{"formula": "amorphous Ga-Zn oxide (Ga:Zn = 1:1)", "case": "Ga atom (bonded to 4 O at 1.78 to 1.89 Å) (the lower in coupling of 2 such), defect-free, quenched sample 4", "xc": "DFT-r2SCAN", "remark": "such values missed their lab check; a learned potential made the glass", "⁷¹Ga NMR quadrupolar coupling parameter C_Q [MHz]": -18.6, "asymmetry η_Q of the quadrupole coupling tensor": 0.71}
{"formula": "amorphous Ga-Zn oxide (Ga:Zn = 2:1)", "case": "Ga atom (bonded to 4 O at 1.81 to 1.87 Å) (the highest in coupling of 3 such), defect-free, quenched sample 5", "xc": "DFT-r2SCAN", "remark": "such values missed their lab check; a learned potential made the glass", "⁷¹Ga NMR quadrupolar coupling parameter C_Q [MHz]": 16.6, "asymmetry η_Q of the quadrupole coupling tensor": 0.14}
{"formula": "non-crystalline Ga-Zn oxide of metal composition Ga:Zn = 5:1", "case": "Ga atom (neighbours O at 1.88, 1.92, 1.93, 1.94 and 1.97 Å; nearest metal Ga at 2.79 Å; 2.29 Å from the defect) at interstitial H (charge +1; as a hydroxyl; nearest metals Ga at 2.3 Å, Ga at 2.3 Å, Ga at 2.5 Å, Ga at 3.3 Å and Ga at 3.3 Å)", "xc": "DFT-r2SCAN", "remark": "such values missed their lab check; a learned potential made the glass", "⁷¹Ga NMR quadrupolar coupling parameter C_Q [MHz]": 24.7, "asymmetry η_Q of the quadrupole coupling tensor": 0.48}
{"formula": "non-crystalline In-Ga oxide of metal composition In:Ga = 1:2", "case": "Ga atom (bonded to 4 O; 3.50 Å from the defect) (the lower in coupling of 2 such) at an O vacancy holding two H (charge +2; as one H on metal and a hydroxyl; the missing O was bonded to 2 In and 1 Ga; nearest metals Ga at 1.9 Å, In at 2.7 Å, Ga at 3.0 Å, Ga at 3.2 Å and In at 3.4 Å)", "xc": "LAK on r²SCAN geometries", "remark": "such values missed their lab check; a learned potential made the glass", "⁷¹Ga NMR quadrupolar coupling parameter C_Q [MHz]": 17.4}